First-principles data

At the HSE06 ΔSCF on r2SCAN geometries level, a Ga atom (with a share of the trapped electrons; neighbours O at 1.87, 1.89 and 1.94 Å; nearest metal Ga at 2.43 Å; 1.31 Å from the defect) at an O vacancy (charge 0; the missing O was bonded to 3 Ga; nearest metals Ga at 1.3 Å, Ga at 1.8 Å, Ga at 2.9 Å, Zn at 3.4 Å and Ga at 3.5 Å) in a-Ga-Zn-O (cation ratio Ga:Zn = 2:1) (remark: not checked against measurements; a learned potential made the glass; includes a lasting rearrangement of the glass) shows a Ga 2p binding energy relative to the average for gallium in the defect-free film of -0.62 eV. At the HSE06 ΔSCF on r2SCAN geometries level, a Ga atom (neighbours O at 1.82, 1.84 and 1.88 Å; H at 1.58 Å; nearest metal Ga at 3.03 Å; 1.58 Å from the defect) at an O vacancy holding one H (charge +1; as H on metal; the missing O was bonded to 3 Ga; nearest metals Ga at 1.7 Å, Ga at 1.9 Å, Ga at 2.3 Å, Ga at 3.0 Å and Ga at 3.7 Å) in Ga₂O₃ with an amorphous structure (remark: not checked against measurements; a learned potential made the glass; without the cell's charged background, about 0.2 eV higher per unit of positive charge) shows a Ga 2p binding energy relative to the average for gallium in the defect-free film of 0.35 eV.